DFT results

Q: What does PBEsol give for SrCa3Ni4S8O32 [C2]?
A: The ΔE_f is -1.7 eV atom⁻¹.

Q: What does r2SCAN+rVV10 give for InCd24Hg7Se32 [P-43m]?
A: The ΔE_f is -0.6 eV atom⁻¹.